Q: What does WC give for Br substituting for S (site 1 of 2) in Mg2Hg2SeS3 (Fmm2) (1 in 12)?
A: The calculated largest energy gap near the Fermi level is 0.978 eV and the calculated occupied-unoccupied gap is 0.000 eV.

Task: estimate the DFT-r2SCAN result for the W2MoSi6(001) surface (C222) (19.9 Å film) (remark: doubtful: it includes the strain energy of another functional's geometry).
Answer: E_surf 2.12 J/m2

Task: estimate the r²SCAN+D3(BJ)+SOC result for a sheet of Sc2F3Br3 (R3) (1 layer) (remark: doubtful: it includes the strain energy of another functional's geometry).
Answer: formation energy per atom -3.06 eV atom⁻¹

Task: estimate the DFT-PBE result for the E-phase TiNiSi(010) surface (3.7 Å film).
Answer: mean nearest-neighbour distance 2.352 Å, geometric slab thickness excluding atomic radii 2.177 Å and closest atom–atom distance 2.342 Å